Simulation summary

1. a-SiO₂ with an areal fluorine density of 4.1×10¹⁴ cm⁻², etch step (*O)SiF3 + CF3(g) → *O• + SiF3(CF3)(g) (CF3• breaking the last Si-O back bond, from the Si side; once the site has reacted with 2 HF), initial bond lengths at one Si site: Si–F 1.56, 1.57, 1.57 Å, Si–O 1.60 Å, cell area 1.45 nm²: HSE06-D3(BJ)//r²SCAN+rVV10 with a CCSD(T) cluster correction (remark: not checked against measurements; one patch of a glass that a learned potential made; one site of one small amorphous model; the surface is metastable, as it has a lower form) E_ads before reaction (negative = bound) -0.13 eV
2. Si-I, pair made of an In substitutional and a C interstitial defect (In_Si–Cᵢ), total magnetic moment 1 μB for q = 0 and 0 μB for q = -1: r²SCAN (remark: this method missed its lab check) transition level ε(0/-) measured from the VBM 0.44 eV, transition level ε(0/-) measured down from the CBM 0.33 eV
3. Ge at an Ti site in a-Ti₃₅Al₁₅N₅₀, sample mean, one value per site: PBEsol on r²SCAN geometries (remark: not checked against measurements; a learned potential made the glass) E_f of the substitutional defect relative to bulk Ge and bulk Ti 3.65 eV
4. threefold-coordinated Si atom with one dangling bond and three C neighbours, near the interface between SiO₂ and 4H-SiC(112̄0), 0.8 Å into the 4H-SiC from interface 1, total charge +1, reaction: Si-H + H on an anion → bare Si + H2: HSE06 (remark: one path at one site in one model; the H2 is bound to the site; this method missed its lab check) IS energy w.r.t. neutral DB + H₂(g) + h⁺ at E_VBM(4H-SiC) -2.64 eV, ETS relative to neutral dangling bond + H₂(g) + hole at 4H-SiC VBM -1.70 eV, ΔE (final state − neutral dangling bond − gas-phase H₂ − hole at 4H-SiC valence-band maximum) -1.80 eV
5. HCO adsorbed on Ru(101̄5) precovered with 2.4 Me-amd per nm², 1.69 nm² cell, Me-amd: N,N'-dimethylacetamidinate: optB88-vdW//rev-vdW-DF2 (remark: the same calculation in rev-vdW-DF2 missed its lab check on clean surfaces; an adsorbed state may be short-lived) ΔE_form with CH₄, H₂O and H₂ gases as the energy reference 0.93 eV
6. rutile SnO₂ in P4₂/mnm, tetragonal, C-on-O substitution (CO), total spin moment of 1 μB in the +5 charge state and 0 μB in the +4 charge state, with a metastable structure in the +4 charge state: HISS (remark: it has rearranged away from the named sites; one charge is never the lowest (negative U); the same atoms are lower as another defect; an unsure charge correction; such values missed their lab check) photoluminescence linewidth at 0 K for recombination of a conduction-band electron with the defect in charge state +5 0.38 eV, FWHM at 0 K of the luminescence from hole capture by a centre of charge +4 0.48 eV
7. reaction Rh(C2H4)2(acac)* → Rh(CH3C(O)CHC(CH2)O)(C2H4)2* + H* on Rh(111) precovered with 5.1 C2H5 per nm², 1.57 nm² cell, acac: acetylacetonate: rev-vdW-DF2 (remark: this method missed its lab check on clean surfaces' barriers; the barrier may be too high, as the path starts above the reactants' lowest state) energy barrier for the surface reaction from the adsorbed initial state 1.45 eV, saddle-point energy with respect to the gaseous reactant 0.76 eV
8. gas-phase dissociation NbCl5(NMe3)⁺ (in loosely held pieces) → NbCl4(NMe3)⁺ + Cl: ωB97M-V//ωB97X-D3(BJ) (remark: not checked against measurements) energy of dissociation at 0 K 1.63 eV